First-principles data

## monoclinic KSi2O5H [C2/m, no. 12]
r2SCAN meta-GGA results
density: 2.37 g/cc
ΔE vs. competing phases: -11 meV per atom
energy of cohesion: 5.55 eV/atom
expt.: KSi2O5H (orthorhombic): density 2.417 g/cm³ (listed as specific gravity)

## Ag2InGaTe4 [I-4]
r2SCAN meta-GGA results
density: 5.84 g/cc
ΔE vs. competing phases: 2 meV per atom
energy of cohesion: 2.86 eV/atom

## monoclinic AlGa3Ni4 [Cm, no. 8], spin polarisation off
r2SCAN meta-GGA results
density: 7.43 g/cc
energy of cohesion: 4.24 eV/atom
density of states at the Fermi level: 0.389 per eV per atom

## monoclinic NbPbF6 [C2/m, no. 12]
r2SCAN meta-GGA results
density: 4.34 g/cc
ΔE vs. competing phases: 76 meV per atom
energy of cohesion: 4.79 eV/atom

## rhombohedral MgCa3Te4 [R-3m, no. 166]
r2SCAN meta-GGA results
density: 4.40 g/cc
ΔE vs. competing phases: 31 meV per atom
energy of cohesion: 3.81 eV/atom

## cubic HfOS [P2_13, no. 198]
r²SCAN+rVV10 results
density: 8.28 g/cc
ΔE vs. competing phases: -19 meV per atom
energy of cohesion: 7.06 eV/atom

## CsCl-type ZnLu
r2SCAN meta-GGA results
density: 9.57 g/cc
ΔE vs. competing phases: -64 meV per atom
energy of cohesion: 3.26 eV/atom
density of states at the Fermi level: 0.63 per eV per atom

## C15 Zn2Hf [Fd-3m, no. 227]
r2SCAN meta-GGA results
density: 10.62 g/cc
ΔE vs. competing phases: -45 meV per atom
energy of cohesion: 3.39 eV/atom
density of states at the Fermi level: 0.45 per eV per atom

## tetragonal TaLi4O4 [I4/m, no. 87]
r2SCAN meta-GGA results
density: 4.77 g/cc
ΔE vs. competing phases: 105 meV per atom
energy of cohesion: 5.22 eV/atom
density of states at the Fermi level: 0.03 per eV per atom

## orthorhombic Zn3LaAs3 [Pnma, no. 62]
r²SCAN+rVV10 results
density: 6.31 g/cc
ΔE vs. competing phases: -48 meV per atom
energy of cohesion: 3.35 eV/atom

## V2ZnC [P63/mmc]
r2SCAN meta-GGA results
density: 6.31 g/cc
ΔE vs. competing phases: 6 meV per atom
energy of cohesion: 5.04 eV/atom
density of states at the Fermi level: 0.42 per eV per atom

## orthorhombic GaTcSc [Imma, no. 74]
r2SCAN meta-GGA results
density: 7.03 g/cc
ΔE vs. competing phases: -15 meV per atom
energy of cohesion: 4.91 eV/atom
density of states at the Fermi level: 0.72 per eV per atom

## BaSrYBiO6 [F-43m]
r2SCAN meta-GGA results
density: 6.58 g/cc
ΔE vs. competing phases: 52 meV per atom
energy of cohesion: 5.35 eV/atom

## cubic In4GeS4 [Pa-3, no. 205]
r2SCAN meta-GGA results
density: 4.71 g/cc
ΔE vs. competing phases: -16 meV per atom
energy of cohesion: 3.45 eV/atom

## Bi-II
r²SCAN+rVV10 results
density: 10.45 g/cc
ΔE vs. competing phases: 67 meV per atom
energy of cohesion: 2.46 eV/atom
density of states at the Fermi level: 0.512 per eV per atom
expt.: Bi (A7, R-3m): density 9.8 g/cm³ (293 K); Bi (rhombohedral, R-3m): cohesive energy 2.18 eV per atom

## monoclinic Sc2Se2O10Te [P2_1/c, no. 14]
r²SCAN+rVV10 results
density: 4.11 g/cc
ΔE vs. competing phases: 32 meV per atom
energy of cohesion: 4.92 eV/atom

## orthorhombic Cr2B3 [Cmcm, no. 63]
r2SCAN meta-GGA results
density: 5.69 g/cc
ΔE vs. competing phases: 12 meV per atom
energy of cohesion: 5.48 eV/atom
density of states at the Fermi level: 0.44 per eV per atom
expt.: density 5.6 g/cm³ (theoretical density)

## LiNbO3-type TaLiO3
r2SCAN meta-GGA results
density: 7.45 g/cc
ΔE vs. competing phases: -38 meV per atom
energy of cohesion: 6.56 eV/atom
expt.: density 7.45 g/cm³ (trigonal, single crystal, 298 K)

## B27 TiSi
r2SCAN meta-GGA results
density: 4.28 g/cc
ΔE vs. competing phases: -45 meV per atom
energy of cohesion: 5.47 eV/atom
density of states at the Fermi level: 0.24 per eV per atom
expt.: density 4.21 g/cm³ (X-ray)

## monoclinic Bi2Te3 [C2/m, no. 12]
rev-vdW-DF2 results
density: 7.80 g/cc
ΔE vs. competing phases: 62 meV per atom
density of states at the Fermi level: 0.03 per eV per atom
expt.: Bi2Te3 (tellurobismuthite, Bi2Te2S type, R-3m): density 7.862 g/cm³ (298 K, X-ray diffraction)

## orthorhombic SrRb2Cl4 [Pbam, no. 55]
r2SCAN meta-GGA results
density: 2.75 g/cc
ΔE vs. competing phases: 5 meV per atom
energy of cohesion: 3.71 eV/atom

## monoclinic In4Co2Zr4Mg [P2/m, no. 10], spin polarisation off
r2SCAN meta-GGA results
density: 7.20 g/cc
energy of cohesion: 4.30 eV/atom
density of states at the Fermi level: 0.671 per eV per atom

## cubic RuTcZr2 [Fm-3m, no. 225]
r2SCAN meta-GGA results
density: 9.09 g/cc
ΔE vs. competing phases: -11 meV per atom
energy of cohesion: 6.57 eV/atom
density of states at the Fermi level: 0.41 per eV per atom

## Fe3Al4 [I4/mmm]
r2SCAN meta-GGA results
density: 5.14 g/cc
ΔE vs. competing phases: 55 meV per atom
energy of cohesion: 4.25 eV/atom
density of states at the Fermi level: 0.38 per eV per atom

## Y2WO6 [P212121]
r2SCAN meta-GGA results
density: 6.51 g/cc
ΔE vs. competing phases: 25 meV per atom
energy of cohesion: 6.99 eV/atom
expt.: Y2WO6 (P21/m): density 6630 kg/m³

## hexagonal AlNiY [P-62m, no. 189]
r2SCAN meta-GGA results
density: 5.35 g/cc
ΔE vs. competing phases: 8 meV per atom
energy of cohesion: 4.71 eV/atom
density of states at the Fermi level: 0.78 per eV per atom

## trigonal Ir3Si2 [P-3m1, no. 164]
r2SCAN meta-GGA results
density: 14.89 g/cc
ΔE vs. competing phases: -66 meV per atom
energy of cohesion: 6.82 eV/atom
density of states at the Fermi level: 0.20 per eV per atom
expt.: Ir3Si2 (hexagonal, P63/mmc): density 15.22 g/cm³

## Ti6AuSb [Pm-3]
r2SCAN meta-GGA results
density: 7.40 g/cc
ΔE vs. competing phases: 1 meV per atom
energy of cohesion: 4.67 eV/atom
density of states at the Fermi level: 0.71 per eV per atom

## triclinic RaSiO3 [P-1, no. 2]
r2SCAN meta-GGA results
density: 5.80 g/cc
ΔE vs. competing phases: 31 meV per atom
energy of cohesion: 6.07 eV/atom

## monoclinic SnLiF5 [C2/c, no. 15]
r2SCAN meta-GGA results
density: 3.77 g/cc
ΔE vs. competing phases: 36 meV per atom
energy of cohesion: 4.14 eV/atom

## Al4C2SeS [R3m]
r2SCAN meta-GGA results
density: 3.06 g/cc
ΔE vs. competing phases: -11 meV per atom
energy of cohesion: 5.04 eV/atom

## orthorhombic CsPOS2 [Pnna, no. 52]
r²SCAN+rVV10 results
density: 3.10 g/cc
ΔE vs. competing phases: 24 meV per atom
energy of cohesion: 4.04 eV/atom